Calculated properties

compound; symmetry; case; functional; remark; result
LaWN3 (lanthanum tungsten nitride); R3c, no. 161; (11-20)-oriented surface; HSE06, as a correction to r2SCAN+rVV10; about 0.9 eV less on a face of like energy; "IP_HSE06 5.85 eV; depth of the HSE06 conduction band edge below the vacuum level at the most stable surface 3.93 eV"
(001)-oriented SiAs4Se8 surface; C2, no. 5; against: water; HSE06, as a correction to r2SCAN+rVV10; -; "IP_HSE06 5.76 eV; electron affinity χ calculated with HSE06 4.11 eV"
(001)-oriented double perovskite NbSmSr2O6 surface; -; -; HSE06, as a correction to r2SCAN; "from the mean of two faces 1.3 eV apart; 4f levels left out"; "IP_HSE06 5.75 eV; electron affinity χ calculated with HSE06 0.90 eV"
(110)-oriented WNiSrBaO6 surface; F-43m, no. 216; -; HSE06, as a correction to r2SCAN+U+rVV10; about 1.0 eV less on a face of like energy; "IP_HSE06 7.13 eV; depth of the HSE06 conduction band edge below the vacuum level at the most stable surface 2.60 eV"